DFT results

A (010) film of BaIr2Sn2 (about 12 Å thick (on the ordered crystal's own axes), with Si for the outermost Sn) was studied in HSE06 hybrid DFT, where its calculated Eg equals 0.00 eV. Within HSE06 hybrid DFT, a neutral O-site vacancy (site 5 of 5) in H4MnPO5F [P-1] (24-atom simulation cell) is found to have a calculated largest energy gap near the Fermi level of 4.884 eV, a calculated energy of the lowest unoccupied state relative to the highest occupied state of 4.884 eV, a total magnetic moment per cell of 10 μ_B and a maximum site-projected spin moment of 4.624 μ_B. A neutral K-on-Cs antisite in Cs2KIrH6 [Fm-3m] (40-atom cell, from the pure elements) was studied in SCAN (remark: doubtful: it includes the strain energy of another functional's geometry), where its defect formation enthalpy ΔHf equals 0.05 eV. The (001) surface plane of Ca2LaSbO6 [P21/c] (16.5 Å thick film) was studied in DFT (PBEsol) (remark: doubtful: the cells may differ in a second way, such as a distortion that only some of them made, so their differences needn't come from the stated change), where its calculated Eg (direct) equals 3.206 eV. LaGe3 [R-3m] was studied in SevenNet-l3i5 (machine-learned potential), where its K0 equals 58 GPa. Within WC, a neutral Ti-on-Ge antisite in Ti6Ge2Si [P31m] (supercell size: 54 atoms, reference: pure elements) (remark: doubtful: it includes the strain energy of another functional's geometry) is found to have a defect formation enthalpy ΔHf of 3.19 eV. Within BEEF-vdW, Al2SnTe [I-42d] is found to have a K0 of 39 GPa. V3Se3S [Cm] was studied in r2SCAN meta-GGA (remark: doubtful: the cell and its end members may not have kept one structure), where its excess enthalpy over a mechanical mixture of C2/m V3Se4 and C2/m V3S4 equals -88.05 meV per atom. The (100) surface of Ag2CuSbSe4 [I-42m] (11.5 Å film) was studied in rev-vdW-DF2 (remark: doubtful: it includes the strain energy of another functional's geometry), where its E_surf equals 0.47 J/m^2. Within HSE06 hybrid DFT, the (100) surface plane of Ti5MoCu2 [I4/mmm] (4.4 Å thick film) (remark: doubtful: it includes the strain energy of another functional's geometry) is found to have an E_surf of 2.00 J/m^2. Within HSE06 hybrid DFT, the (0001) surface plane of scandium(III) telluride [R-3c] (9.9 Å thick film) is found to have a calculated Eg of 1.26 eV. Within DFT (PBEsol), Pd7Cu3 [C2/m] is found to have a density of states within about 0.4 eV of the Fermi energy of 1.041 states/eV per atom. Within mBEEF, In4N2PAs [R3m] is found to have a density of states within about 0.4 eV of the Fermi energy of 0.086 states/eV per atom. Within HSE06 hybrid DFT, a substitutional Sb impurity at the vanadium site in MoVTe4 [P-3m1] (1 out of 6) (remark: doubtful: the moment doesn't fit the electron count, so bands are partly filled on this k-mesh) is found to have a calculated energy of the lowest unoccupied state relative to the highest occupied state of 0.000 eV, a total magnetic moment per cell of 5.5 μ_B and a maximum site-projected spin moment of 1.748 μ_B. Within HSE06 hybrid DFT, the (10-10) surface plane of Ti2Cu3Al [P63/mmc] (4.3 Å thick film) is found to have a vacuum work function of 3.87 eV. The (11-20) surface plane of barium nitride hydride [P-3m1] (7.7 Å thick film) was studied in PET-OMAD-S (machine-learned potential), where its E_surf equals 0.34 J/m^2. Within HSE06 hybrid DFT, a neutral Ir interstitial in BaCaIr2N2 [P-4m2] (24-atom cell, from the pure elements) (remark: doubtful: it includes the strain energy of another functional's geometry) is found to have a defect formation enthalpy ΔHf of 3.45 eV. A two-dimensional (2D) nanosheet of CrAlSe3 [Cmc21] (layer count 1) was studied in HSE06 hybrid DFT, where its IP equals 6.29 eV. Within PBEsol+SOC, YCu2O4 [I41/a] is found to have a density of states within about 0.4 eV of the Fermi energy of 0.395 states/eV per atom, a maximum site-projected spin moment of 0.228 μ_B and a largest orbital moment magnitude on any atom of 0.009 μ_B. A substitutional Ni impurity at the Co site in Zr5CoPb3 [P63/mcm] (1 out of 4) was studied in PET-OMat-S (machine-learned potential), where its ΔE_sub equals -0.28 eV. Within r2SCAN meta-GGA, a neutral Cu-site vacancy in Pt9Cu2Ga [P4/mmm] (48-atom simulation cell) is found to have a mean radial displacement of the defect's first coordination shell (positive outward) of -0.030 Å and a largest displacement magnitude among host-lattice atoms of 0.035 Å. In6Al3GaP2As8 [C2] was studied in MACE-MPA-0 (machine-learned potential), where its K0 equals 63 GPa. Within DFT-LDA, a (10-11) film of MgB2 (about 11 Å thick, with Au for the outermost Mg) is found to have a density of states within about 0.2 eV of the Fermi energy of 0.175 states/eV per atom. PdNiGeSi [Pmc21] was studied in r2SCAN meta-GGA, where its density of states within about 0.2 eV of the Fermi energy equals 0.242 states/eV per atom. Within AM05, Ca2MgPt4Al3 [P-4m2] is found to have a density of states within about 0.4 eV of the Fermi energy of 0.443 states/eV per atom. The (110) surface of wurtzite-derived Mg2SbN3 [Cmc21] (10.2 Å film) was studied in PBEsol+D3(BJ), where its IP equals 5.32 eV. A substitutional As impurity at the Si site (site 1 of 2) in Nb2IrPdSi2 [Pmc21] (1 out of 8) was studied in OFR2 (remark: doubtful: it includes the strain energy of another functional's geometry), where its ΔE_sub equals 0.91 eV. A substitutional S impurity at the O site in YbBi2O4I [P4/mmm] (1 out of 16) was studied in MACE-MPA-0 (machine-learned potential), where its ΔE_sub equals 2.00 eV. A neutral Pt vacancy in Mg3Pt2PdGa3 [P31m] (27-atom cell, from the pure elements) was studied in r2SCAN+D3(BJ)-ATM, where its defect formation enthalpy ΔHf equals 2.28 eV. Within r2SCAN meta-GGA, a neutral Y interstitial in Y5Au2Sb [I4/mcm] (supercell size: 32 atoms, reference: pure elements) is found to have a defect formation enthalpy ΔHf of 3.33 eV. A substitutional Ge impurity at the Al site in FeGa4Al [I4/mcm] (1 out of 4) was studied in DFT (PBEsol), where its lattice constant a equals 6.260 Å, its unit cell dimension c equals 9.382 Å, its ⟨d⟩ from the doped site to its 2 NNs equals 2.290 Å and its atomic volume change ΔΩ/Ω0 equals 0.407 %. A neutral Ga-on-Sc antisite in Sc3GaO [Pm-3m] (40-atom cell) was studied in v2-sregTM, where its density of states within about 0.4 eV of the Fermi energy equals 0.630 states/eV per atom.